| Crystal | Space group | Functional | Result |
|---|---|---|---|
| tetragonal BaMg4PbSb2 | P4/mmm, #123 | HSEsol | E_form -0.61 eV per atom |
| CsPbI3 | P21/m | HSE | calculated direct gap Eg^dir 2.88 eV |